DFT results

1. Sn$_{2}$Mg (P$\bar{6}$2m): r²SCAN+SOC heat of formation 0.08 eV atom⁻¹
2. CrRbF$_{6}$ (R$\bar{3}$): HSE03 (remark: doubtful) wavenumber of the lowest-lying optical phonon at the Brillouin zone centre (negative if imaginary) -169.0 cm⁻¹
3. PdCoMn$_{4}$V$_{6}$ (I4/mmm): DFT (LDA) (remark: doubtful: it includes the strain energy of another functional's geometry) energy relative to the composition-weighted average of V$_{3}$Mn$_{2}$Co and V$_{3}$Mn$_{2}$Pd in their P4/mmm forms 43.65 meV atom⁻¹
4. SbPO4 (Cmcm): r²SCAN+rVV10 CBM effective mass 0.68 m_e
5. MoNb$_{2}$HfC$_{4}$ (P2/m): PET-OMat-S (machine-learned potential) heat of formation -0.50 eV atom⁻¹
6. CuAgCa (P4/nmm): DFT-HSE06 computed energy gap 0.00 eV
7. Zr$_{2}$TaS$_{6}$ (P$\bar{3}$m1): rVV10 wavenumber of the lowest-lying optical phonon at the Brillouin zone centre (negative if imaginary) 23.91 cm⁻¹
8. CrB3 (R-3m): DFT-PBEsol heat of formation -0.30 eV atom⁻¹
9. K2YBiSe4 (P2/m): DFT-HSE06 CBM effective mass 0.33 m_e
10. Hf3TaO (Pm-3m), +3% uniaxial strain along [110]: PET-OMat-S (machine-learned potential) (remark: without LO-TO splitting) top zone-centre optical mode 491 cm⁻¹
11. Y$_{2}$TeSeF$_{2}$ (C2/m), +1% biaxial strain parallel to (010), zero out-of-plane strain: DD-RSH-CAM computed energy gap 1.95 eV
12. TaInO$_{4}$ (Cmmm), applied [010]–[100] shear of +1.5%: r²SCAN+D3(BJ)-ATM wavenumber of the lowest-lying optical phonon at the Brillouin zone centre (negative if imaginary) 29.25 cm⁻¹, one-third of the trace of the high-frequency dielectric tensor 4.587, static refractive index n(0) averaged over directions 2.142